{"formula": "Y8GeAs3Te4", "sg": "#166", "case": "S dopant on a Te site (site 1 of 2), 1 out of 8", "xc": "DFT (r2SCAN)", "density of states within about 0.4 eV of the Fermi level [states/eV per atom]": 0.317}